DFT results

reaction MoO2(acac)2(g) + 4/3 O3(g) → Mo(s) + 10 CO(g) + 7 H2(g), acac: acetylacetonate by ωB97M(2) with measured sublimation enthalpies (remark: the same calculation in ωB97M-V missed its lab check) => ΔHr at 298 K -0.60 eV
amorphous In-Zn-O with In:Zn = 2:1, O atom (bonded to 3 In and 1 Zn; 3.29 Å from the defect) at an O vacancy holding one H (charge -1; as H on metal; the missing O was bonded to 3 In and 1 Zn; nearest metals Zn at 1.8 Å, In at 1.8 Å, In at 2.2 Å, Zn at 2.9 Å and In at 3.2 Å) by r2SCAN (remark: not checked against measurements; a learned potential made the glass; it may ionize in a larger cell; metals trap two of the electrons, and in HSE06 such forms are almost never as stable as charge +1; without the cell's charged background, about 0.2 eV higher per unit of positive charge; with the core hole its sign may differ) => initial-state ΔBE(O 1s) vs. the O mean in the defect-free film 0.23 eV, initial-state oxygen 1s core-electron binding energy minus that of the same atom without the defect -0.04 eV
a shorted capacitor of monoclinic (P21/c) Hf0.5Zr0.5O2 (001) between W(110) electrodes, 8 cation planes thick, ordered alloy, clamped to the polar phase's lattice, twofold axis a along the polar phase's long axis, bcc W strained to fit the film, abrupt single-domain model by r2SCAN+rVV10 (remark: the same calculation in HSE06 missed its lab check) => n-type Schottky barrier height ΦBn (mean of the two interfaces) 1.08 eV, EF − E_VBM (mean of both interfaces) 3.25 eV
amorphous SiO2 with 4.1 OH per nm², reaction O-H* + WCl5 → O-WCl4* + HCl at a full inhibitor layer of (dimethylamino)trimethylsilane (bound by SiMe3(NMe2) + H* → SiC3H9* + C2H7N; 2.8 per nm²), less one molecule per cell,, 1.45 nm² cell by HSE06-D3(BJ)//r2SCAN+rVV10 (remark: not checked against measurements; from a constrained structure, not a true saddle; one patch of a glass that a learned potential made; the slab has a lower form) => transition-state energy referenced to the reactants at infinite separation -0.21 eV, energy barrier with respect to the adsorbed state 0.77 eV, TS energy on the inhibited surface relative to that on the uninhibited surface, each at its best site 0.34 eV
zincblende SiC, Au incorporated on the C sublattice, in the q = +3 charge state by PBEsol (remark: from a small supercell, whose images affect the defect strongly) => isotropic on-site force constant of Au 16.0 eV/Å²
peroxide center from intrinsic hole trapping in amorphous In₂O₃ (q = +2), on atoms within a few Å of an O site at the top of the valence band, originally bonded to In at 2.14 Å, In at 2.21 Å, In at 2.31 Å, In at 2.31 Å, Fermi level at the conduction band minimum, against the perfect film by r2SCAN (remark: a learned potential made the glass; not checked against measurements, and a related check on crystals missed; one site in one model; the holes would rather be in the valence band) => energy required to form the defect in charge state +2 1.91 eV
TiSi in Pnma, No. 62, anti-site disordering, long-range order parameter S = 0.75, with 1 fully ordered and 0 fully disordered, static lattice, directionally averaged by LDA + Kubo-Greenwood on PBEsol geometries (remark: not checked against measurements; may be somewhat high, as the method gives the perfect crystal a resistivity too; the host has few or slow carriers, so it may be off severalfold; run without spin, though such a defect may be magnetic; the lattice partly rebuilt itself on relaxing; a cell changed shape, which a film might not allow) => electrical resistivity in the T → 0 limit 185 micro-ohm cm
amorphous SiN:H network in which H makes up 20% of the atoms (Si₄₄N₆₂H₂₆ cell), one N2 molecule, most favorable site in one cell, center to nearest glass atom 3.15 Å before insertion, shortest contact after insertion 2.59 Å for N–H by rev-vdW-DF2 on r2SCAN+rVV10 geometries (remark: not checked against measurements; the glass is a bond-switching model; for the intact gas, which may also react with the glass) => E_sol (vs. free gas, < 0 if bound) -0.39 eV
gas-phase dissociative electron attachment e⁻ + BCl(NEt2) → BCl + NEt2⁻ by CCSD(T)//ωB97X-D3(BJ) (remark: not checked against measurements) => reaction threshold energy from thermochemistry at 0 K 2.81 eV
otherwise H-covered Si(110), band of the scissor of SiH2 bonded to C and Si (one mode per cell) at the reacting site after the step SiH3CH3(g) → SiH2CH3* + H* (at two bonded surface atoms (bare Si and bare Si)), 1.3 nm² cell by r2SCAN+rVV10 (remark: the product may have lower forms) => harmonic wavenumber 934 cm-1, harmonic vibrational frequency upon H-to-D isotopic substitution 686 cm-1
clean MgO(100) surface, O atom (bonded to C, and to Mg of the surface; accepting an H bond from O) of intact adsorbed acetylacetone (enol), 0.71 nm⁻² coverage by HSE06 ΔSCF on r2SCAN+rVV10 geometries (remark: not checked against measurements; at best metastable, as a reacted form is lower; less sure, as electrons probably drifted into a level that the hole pulls down) => O 1s core-level shift vs. C-bonded O in gaseous Hacac -0.13 eV
Hf₅Rh₂In₄ in Pbam, No. 55, r²SCAN geometry, c < a < b setting by LAK => ρ₀λ product along a (constant mean free path approximation) 71.9 ×10⁻¹⁶ Ω m², resistivity–mean free path product for transport along b, constant-λ approximation 203 ×10⁻¹⁶ Ω m², ρ₀λ product along c (constant mean free path approximation) 15.2 ×10⁻¹⁶ Ω m², product of bulk resistivity and electron mean free path ρ0λ (constant λ, conductivity averaged over directions) 35.4 ×10⁻¹⁶ Ω m²
splitting of CH₃NH₂* into CH₃* + NH₂* on the mixed cobalt/silicon-terminated CoSi(100) surface by optB88-vdW//rev-vdW-DF2 (remark: not checked against measurements) => reaction energy at infinite separation of the adsorbed species -0.36 eV
baddeleyite (ZrO₂), Cu incorporated on the Zr sublattice, charge +1, spin 1, about C1 symmetry, nucleus: Zr with 7 O at 2.04 to 2.36 Å, 2.36 Å from the atom with the most spin by PBEsol on HSE06 geometries (remark: a lower, rearranged state exists) => Voronoi atomic spin population ρ -0.015 electrons
amorphous In-Ga-Zn oxide (In:Ga:Zn = 3:1:2), 12 non-hydroxyl O atoms (those within 4 Å of the defect) at interstitial H (charge -1; as a hydroxyl; nearest metals Ga at 2.3 Å, In at 2.7 Å, In at 2.7 Å, Zn at 3.1 Å and In at 3.2 Å) by r2SCAN (remark: not checked against measurements; a learned potential made the glass; metals trap two of the electrons, and in HSE06 such forms are almost never as stable as charge +1; includes a lasting rearrangement of the glass; without the cell's charged background, about 0.2 eV higher per unit of positive charge) => mean O 1s binding energy shift in the initial-state approximation, relative to the same atoms without the defect -0.03 eV
a free-standing (100) film of 6 cation layers cut from monoclinic (P21/c) HfO2, with 2 × (O replaced by NH) on each face per 27 Å² cell by r2SCAN+rVV10 (remark: not checked against measurements) => eff. coordination no., cation layer 1 from the surface, avg. of both faces 5.7, eff. coordination no., cation layer 2 from the surface, avg. of both faces 6.5, eff. coordination no., cation layer 3 from the surface, avg. of both faces 6.8
bare Mo(110) versus amorphous SiO2 with 4.1 OH per nm², initial uptake of MoO2Cl2 after the inhibitor butanoic acid (100 Pa; a layer with a one-molecule gap in each cell wherever it stays), precursor at 10 Pa by transition-state theory on rev-vdW-DF2//r2SCAN+rVV10 (no better than guessing on published processes) (remark: this method missed its lab check on sticking probabilities; first steps on ideal surfaces, not a film's selectivity; one patch of a glass that a learned potential made; the slab has a lower form; this approach missed its lab check on selectivity; uptake on SiO2 may be too low) => orders of magnitude by which uptake on Mo(110) is faster than on SiO₂ at 250 °C 3.6
gaseous ZnEt(OH2), name: aqua(ethyl)zinc by ωB97M-V//ωB97X-D3(BJ) (remark: not checked against measurements) => IP_ad 5.43 eV
a-Si₃N₄, reaction Si-N + H2S → Si-SH + H-N of one molecule with one Si-N bond, for the bond with the lowest-energy transition state found by r2SCAN on r2SCAN+rVV10 geometries (remark: barely checked against measurements; a learned potential made the glass; probably about 0.2 eV too low, to judge by coupled cluster on molecules; the molecule may have easier ways to react; the molecule is no longer intact at the start) => energy barrier relative to the most stable pre-reaction complex at the bond 0.41 eV
tetragonal (P42/nmc) HfO2 with Si on 6.25% of the cation sites, clamped to the polar phase's (111) plane at +2% biaxial strain, in its own lowest orientation, one quasi-random Hf30Si2O64 cell by r2SCAN+rVV10 (remark: the tetragonal cell is distorted, and is tetragonal only on average) => crystallographic density 10.023 g cm⁻³, effective polar phonon frequency 262 cm-1
Nb3Ga2 in P4/mbm, r2SCAN structure by PBEsol + Boltzmann transport with a constant mean free path (remark: the same calculation in r2SCAN missed its lab check; so anisotropic that a polycrystal's value can lie far from the mean) => apparent Hall density at T = 295 K based on the magnitude of the average RH 2.28 ×10²² cm⁻³, μ_Hall/ℓ (T = 295 K, MFP ℓ in nm) 1.56 cm²/Vs
reaction of adsorbed H₂O with adsorbed O to give 2 adsorbed OH on Cu(111) by harmonic transition-state theory on RPBE//rev-vdW-DF2 (remark: a lower minimum lies just before the saddle) => log10 of the forward reaction rate per site in s⁻¹ at unit coverages and 200 °C 11.7, log10 of the forward reaction rate per site in s⁻¹ at unit coverages and 300 °C 11.7, log10 of the forward reaction rate per site in s⁻¹ at unit coverages and 400 °C 11.6
amorphous In-Ga oxide (In:Ga = 3:1), O atom (bonded to 1 In and 2 Ga; 2.98 Å from the defect) at an O vacancy (charge +2; the missing O was bonded to 1 In and 2 Ga; nearest metals Ga at 2.1 Å, In at 2.3 Å, Ga at 2.8 Å, In at 3.4 Å and Ga at 3.4 Å) by r2SCAN (remark: such values missed their lab check; a learned potential made the glass; includes a lasting rearrangement of the glass) => ¹⁷O quadrupolar coupling constant C_Q 3.44 MHz, η (EFG) 0.70
wurtzite GaN in P6₃mc, No. 186, complex of a vacant N site and In incorporated on the Ga sublattice, overall spin moment 0 μB when the defect charge is +1, 1 μB when it is 0 by HISS (remark: such values missed their lab check) => emission linewidth at 0 K for hole capture by the 0 charge state 0.41 eV